ordered Sn0.125Si0.375Ge0.5 (space group P3m1) by PBEsol+SOC -> density of states within about 0.2 eV of the Fermi level 0.045 states/eV per atom
CuAl2-type Mo2B, -2% (001) biaxial strain by r2SCAN meta-GGA -> density of states within about 0.2 eV of the Fermi level 0.619 states/eV per atom, energy relative to the unstrained cell 16.28 meV/atom, mean in-plane stress, positive in tension -10.66 GPa
Li6CSe (space group P-6m2), at 3 GPa by DFT (PBEsol) -> density of states within about 0.2 eV of the Fermi level 0.106 states/eV per atom
PdAu2In3 (space group R3m), under 2 GPa by DFT (PBE) -> density of states within about 0.2 eV of the Fermi level 0.410 states/eV per atom
Ge2PbC3 (space group P3m1), -2.25% uniaxial strain along [0001] by DFT (PBEsol) -> density of states within about 0.2 eV of the Fermi level 0.135 states/eV per atom, energy relative to the unstrained cell 6.237 meV/atom, uniaxial stress, positive in tension -6.060 GPa
TiNbO4 (space group I-4m2) by SCAN -> density of states within about 0.2 eV of the Fermi level 0.453 states/eV per atom, spin polarisation near the Fermi level 76.20 %, largest spin moment on one atom 0.415 μB
L12 Fe3Ga by DFT (PBE) -> density of states within about 0.2 eV of the Fermi level 0.458 states/eV per atom, mean Fermi velocity 2.797 10⁵ m/s, spin polarisation near the Fermi level -39.67 %, largest spin moment on one atom 2.377 μB [measured: Fe3Ga (Fm-3m): ordered moment 2.18 μB (for Fe, 298 K, site D)]
AlP2N3 (space group Fmm2) by DFT-LDA -> density of states within about 0.2 eV of the Fermi level 0.154 states/eV per atom
Co2Pd (space group Cmcm), spins ferromagnetic by DFT-LDA -> density of states within about 0.2 eV of the Fermi level 0.843 states/eV per atom, spin polarisation near the Fermi level -63.20 %, largest spin moment on one atom 1.750 μB
NaCl-type CuO by DFT (PBE) -> density of states within about 0.2 eV of the Fermi level 0.766 states/eV per atom, mean Fermi velocity 4.485 10⁵ m/s
Pt3RhAl4 (space group R3) by DFT-LDA -> density of states within about 0.2 eV of the Fermi level 0.449 states/eV per atom
Ni3Al4 (space group C2/m) by DFT (PBE) -> density of states within about 0.2 eV of the Fermi level 0.495 states/eV per atom
KInHf2Se6 (space group Amm2), at 6 GPa by r2SCAN meta-GGA (remark: doubtful) -> density of states within about 0.2 eV of the Fermi level 0.102 states/eV per atom
HfTa2NbC4 (space group Cmmm), +3% [100] uniaxial strain, lateral dimensions fixed by DFT-LDA -> density of states within about 0.2 eV of the Fermi level 0.316 states/eV per atom
ZrNbSi2 (space group P21/m) by DFT (PBE) -> density of states within about 0.2 eV of the Fermi level 0.465 states/eV per atom
SnSi2CGe2 (space group P3m1), under 8 GPa by DFT-LDA -> density of states within about 0.2 eV of the Fermi level 0.359 states/eV per atom